| Formula | Space group | Case | Method | Remark | Result |
|---|---|---|---|---|---|
| GeHf5N8 | Pm, no. 6 | - | revPBE | doubtful | reciprocal of the direction-averaged inverse hole effective mass 1.743 m_0 |
| Zn2AsF | R3m, no. 160 | under 2 GPa pressure | GGA-PBEsol | doubtful | average DOS within approximately ±0.2 eV of the Fermi level 0.046 states/eV per atom |
| HfZr2S6 | P-3m1 | -3% biaxial strain in the (0001) plane | GGA-PBEsol | - | lattice constant a 4.545 Å; c-axis lattice parameter 9.367 Å; theoretical density 5.482 g cm⁻³; mean distance to the closest neighbouring atom 2.565 Å; smallest first-neighbour distance of zirconium 2.572 Å; longest Zr bond length in the first coordination shell 2.685 Å |
| Al3Ga3P5As | P3m1, no. 156 | - | GGA-PBEsol | - | formation energy per atom -0.45 eV atom⁻¹ |
| Al3Ni9C | P4/mmm, no. 123 | - | GGA-PBE | - | mean atomic volume 11.1 Å³ per atom |
| GaFe3P | Pm-3m, no. 221 | - | GGA-PBEsol | - | spin polarisation in the vicinity of the Fermi level -25.75 %; maximum spin magnetic moment on a single atom 1.836 Bohr magnetons |
| Zr4CAs4 | I4/mmm | -3.6% biaxial strain in the (001) plane | GGA-PBEsol | - | lattice constant a 4.472 Å; c-axis lattice parameter 22.58 Å; theoretical density 4.976 g cm⁻³; mean distance to the closest neighbouring atom 2.482 Å; smallest first-neighbour distance of arsenic 2.603 Å; longest As bond length in the first coordination shell 2.806 Å |
| MoTeSe | - | nanosheet, cell parameters taken from SnTeSe | GGA-PBE | - | net magnetic moment μ 0.63 Bohr magnetons per atom |